At the r2SCAN+rVV10 level, the reaction Si-N + H2 → Si-H + H-N of one molecule with one Si-N bond in hydrogenated amorphous silicon nitride (SiN:H) with 20% H (modelled as Si44N62H26) (at one 1.88 Å bond picked for a low transition state, with the attacked Si bonded to 4 N, and the leaving N to 3 Si at angles of 119° and 129° to the bond) (remark: the glass is a bond-switching model; counted from a lower form of the glass) shows a ZPE(pre-reaction complex) − ZPE(free molecule) − ZPE(empty glass) of 0.12 eV, a ZPE correction to the TS energy (relative to the gas-phase molecule and the empty glass) of 0.17 eV and a zero-point energy correction to the reaction energy (relative to the free gas and the empty glass) of 0.31 eV.
At the detailed balance with unit sticking on RPBE//rev-vdW-DF2 level, H2O adsorption on Si-terminated MnP-type RhSi(011), axes ordered b < a < c (remark: the same calculation in rev-vdW-DF2 missed its lab check on binding energies) shows a base-10 logarithm of the desorption rate constant in s⁻¹ at 200 °C of 13.2, a base-10 logarithm of the desorption rate constant in s⁻¹ at 300 °C of 13.5 and a base-10 logarithm of the desorption rate constant in s⁻¹ at 400 °C of 13.7.
At the harmonic transition-state theory on rev-vdW-DF2 level, the splitting of Mo(CO)5* into Mo(CO)4* and CO* on the Mo3Si(110) surface with silicon as the outermost layer (remark: this method missed its lab check on barriers; the saddle is mainly another motion than the bond's breaking) shows a log10 kb (s⁻¹ per site, unit coverages) at 300 °C of 2.0.
According to ωB97M-V//ωB97X-D3(BJ), vapor-phase GeH(NH2)3 splitting into neutral GeH(NH2)2 and NH2 fragments (remark: not checked against measurements) has a ΔE_diss(0 K) of 3.70 eV.
At the ωB97M-V//ωB97X-D3(BJ) level, gaseous Si(OH)(OMe)3 (name: hydroxytrimethoxysilane) (remark: not checked against measurements) shows a vertical ionization potential of 10.53 eV and an adiabatic ionisation potential (AIP) of 9.69 eV.
According to r2SCAN, an O atom (bonded to 2 In, 1 Ga and 1 Zn; 2.84 Å from the defect) at an O vacancy (charge +2; the missing O was bonded to 1 In, 1 Ga and 2 Zn; nearest metals Zn at 2.4 Å, In at 2.5 Å, Zn at 2.7 Å, Zn at 2.9 Å and Ga at 3.0 Å) in amorphous In-Ga-Zn oxide (In:Ga:Zn = 1:1:2) (remark: not checked against measurements; a learned potential made the glass; includes a lasting rearrangement of the glass; without the cell's charged background, about 0.2 eV higher per unit of positive charge; with the core hole its sign may differ) has an initial-state contribution to the O 1s binding energy shift from the average over O atoms in the defect-free film of 0.56 eV and an initial-state chemical shift of the O 1s XPS binding energy from the same atom's defect-free value of 0.50 eV.
At the ωB97M-V//ωB97X-D3(BJ) level, the reaction RuOI2(g) + e⁻ → RuOI⁺(g) + I⁻(g) + e⁻ (remark: not checked against measurements; a ground state's spin is unsure; spin-contaminated) shows a 0 K thermochemical threshold energy of 8.25 eV.
According to transition-state theory on rev-vdW-DF2//r2SCAN+rVV10, the reaction HfCp(NMe2)3 → Hf(C5H5)(NMe2)2* + NMe2* (HfCp(NMe2)3 = (cyclopentadienyl)tris(dimethylamido)hafnium) at a full inhibitor layer of N,N-dimethylaniline (bound by PhNMe2 → C8H10N* + ½ H2; 1.9 per nm²) on Ru (0001), bare (at a gas pressure of 10 Pa, in a 1.57 nm² simulation cell) (remark: not checked against measurements; from a constrained structure, not a true saddle; the final products' energy is unknown; the inhibitors move aside, over an unknown barrier; with estimated vibrations) has a log10 of the net rate per site in s⁻¹ at 150 °C, for this reaction in the absence of competing ones of -34.5, a log10 of the net rate per site in s⁻¹ at 250 °C, for this reaction in the absence of competing ones of -29.3 and a log10 of the net rate per site in s⁻¹ at 350 °C, for this reaction in the absence of competing ones of -25.7.
According to RPBE//r2SCAN+rVV10, the reaction O-H* + hexyne → O-(hexyne·H)* (hexyne = 3-hexyne) on TiN(111) + 1 ML O (next-layer N sites) + 1/3 ML H (on O) (in-plane cell area 0.93 nm²) (remark: not checked against measurements) has a reaction energy with the products still adsorbed, referenced to the separated reactants of -0.22 eV.
At the PBEsol level, wurtzite Al0.75Sc0.25N with Be on 2.08% of the cation sites and O on 2.08% of the anion sites (unstressed, disorder represented by a single Al35Sc12BeN47O quasirandom cell) (remark: not checked against measurements) shows an a lattice parameter of 3.227 Å and a unit-cell parameter c of 4.975 Å.
According to DD-PBE0 + transition-state theory with r2SCAN prefactors, an O vacancy holding one H in amorphous InGaZnO4 (mean over sites) (remark: a learned potential made the glass; not checked against measurements; in r2SCAN it would probably ionise first at some sites) has a log10 rate constant (s⁻¹) at 100 °C for M–H → M′–H transfer over the lowest barrier, q = +1 of -12.3, a log10 rate constant (s⁻¹) at 250 °C for M–H → M′–H transfer over the lowest barrier, q = +1 of -5.0 and a log10 rate constant (s⁻¹) at 400 °C for M–H → M′–H transfer over the lowest barrier, q = +1 of -0.9.
According to DD-RSH-CAM, Al in an interstitial position (Al_i) in orthorhombic silicon carbodiimide nitride (Aea2) (remark: a lower state may be missing; the carriers may be the host's own; a charge may not be stable; this method missed its lab check) has a lowest charge state that is stable of -4 e.
According to optB86b-vdW on r2SCAN geometries, In incorporated on the Ni sublattice (In_Ni) in orthorhombic nickel monosilicide (Pnma) (Δμi ≤ 0 and vacancy E_f ≥ 0 as the only bounds on the rich limits, no limits from other compounds) (remark: not checked against measurements) has a solution energy of In under Ni-rich conditions, relative to bulk In of 3.93 eV and a solution energy of In under Si-rich conditions, relative to bulk In of 2.95 eV.
At the r2SCAN+rVV10 level, (3-aminopropyl)triethoxysilane adsorbed on 4H-SiC(0001), with one OH on each top Si atom (molecular adsorption, coverage 0.56 nm⁻²) (remark: an idealized termination) shows a minimum H-bond length, surface O-H···N (H···acceptor distance) of 1.58 Å, a largest C-O bond length change, adsorbed minus free molecule of 0.018 Å and a largest Si-O bond length change, adsorbed minus free molecule of 0.010 Å.
At the HSE06 on r2SCAN geometries level, an H atom (of a hydroxyl; nearest O at 0.981 and 1.78 Å; its O has In at 2.18 Å (which has 6 O), In at 2.19 Å (6 O)) at interstitial H (charge +1; as a hydroxyl; nearest metals In at 2.7 Å, In at 2.7 Å, In at 2.7 Å, Ga at 3.0 Å and In at 3.3 Å) in amorphous InGaO_x (In/Ga = 1/1) (remark: such values missed their lab check, which had only other elements; a learned potential made the glass) shows a ²H QCC (C_Q) of 0.247 MHz and an asymmetry ηQ of the quadrupole coupling tensor of 0.01.
According to LAK + Landauer transport, N at the Σ3 (112)[1-10] symmetric tilt grain boundary in fcc Rh (interstitial, 1.41 solute atoms per nm²) (remark: the same calculation in r2SCAN missed its lab check on pure metals' clean boundaries; may not be converged) has a solute-induced increase in specific grain boundary resistance of 0.005 fΩ m², a resistance-area product of 0.352 fΩ m², a mean electron reflectivity of 45.2 % and a ballistic Landauer conductance per unit area of 1.281 ×10¹⁵ S/m².
At the rev-vdW-DF2 level, Mo(NH)(CO)* dissociation to MoN(CO)* and H* on the Mo/N termination of β-Mo2N(001) shows a d(N–H) at the transition state for the bond being cleaved of 1.41 Å, an imaginary frequency of the transition state (magnitude, rigid slab) of 1246 cm^-1, a transition-state net Bader charge of the adsorbate of -1.09 e and a zero-point vibrational energy correction to the forward reaction barrier of -0.21 eV.
At the HSE06 level, Fe on Sn's site in rutile SnO2 (P42/mnm) (charge 0, spin 2, about D2h symmetry, nucleus: O with 1 Fe at 1.91 Å and 2 Sn at 2.11 to 2.12 Å, 1.91 Å from the atom with the most spin, mean of 4 alike) shows a ¹⁷O A-tensor eigenvalue of smallest magnitude of 0.05 MHz, a ¹⁷O A-tensor eigenvalue of intermediate magnitude of -6.73 MHz, a largest-magnitude principal value of the ¹⁷O hyperfine tensor of -11.7 MHz and a core spin-polarisation contribution to A_iso(¹⁷O) of -0.43 MHz.
At the r2SCAN+rVV10 level, a free-standing (011) film of 8 cation layers cut from monoclinic (P21/c) ZrO2 (with 2 H2O taken up on each face per 38 Å² cell) (remark: not checked against measurements) shows a mean bond distance from surface OH to its 3 neighbouring cations of 2.28 Å and an average net charge from Bader analysis of surface OH attached to 3 metal centers of -0.70 e.
At the B2GP-PLYP-D3(BJ)//ωB97X-D3(BJ) level, the gas-phase dissociative ionization e⁻ + Ru(OMe)2 → Ru(OMe) + OCH3⁺ (rearranged) + 2 e⁻ (remark: not checked against measurements) shows a 0 K thermochemical threshold energy of 10.68 eV.
According to r2SCAN+rVV10, tetrakis(dimethylamido)hafnium adsorbed on a full inhibitor layer of bis(dimethylamino)dimethylsilane (bound by SiMe2(NMe2)2 + H* → SiC4H12N* + C2H7N; 1.4 per nm²) on native copper oxide modeled as Cu2O(100) with 5.6 bridging OH nm⁻² (in-plane cell area 1.43 nm²) (remark: not checked against measurements) has a molecular ΔE_ads (negative for binding) of -1.03 eV.
At the HSE06//r2SCAN+rVV10 level, the reaction O(surface) + Cl2(g) → 2 Cl(surface) + 1/2 O2(g) on SiO2(0001) (α-quartz, initially bare, Si-O-Si terminated) after O → 2 Cl substitution at 7.0 sites/nm² (1.44 nm² slab cell) (remark: not checked against measurements; a rebuilt layer, which a real surface needn't reach) shows an integral reaction energy at this coverage, averaged from zero coverage of 0.95 eV.
According to r2SCAN on r2SCAN+rVV10 geometries, a surface Mo atom (bonded to H and 10 Mo; level with the adsorbate-free surface's top heavy atom; one of 4 alike) beside reacted SiH2I2 (split into Si (on Mo), 2 × H (on Mo) and 2 × I (on Mo)) on bare (110)-oriented molybdenum surface (coverage 0.89 × 10¹⁴ cm⁻²) (remark: other products may be lower) has a ground-state Bader charge of Mo of 0.14 e, a Mo Bader charge (core-hole state, incl. hole charge) of -0.30 e and a CLS_max − CLS_min for Mo 3d5/2 over like atoms (initial state) of 0.07 eV.
According to ωB97M-V/C-PCM//B3LYP-D4, Si-Si bond cleavage in Si(SiH3)(OH)2-SiH3 (a cluster model of silicon) by NH2O⁻ in aqueous solution (explicit solvation by 3 further H2O, 1 mol dm⁻³ etchant, by an associative mechanism) (remark: this method missed its lab check; the change with temperature is unreliable) has a log₁₀(k_TST/s⁻¹) per bond (80 °C, [etchant] = 1 M) of 6.9.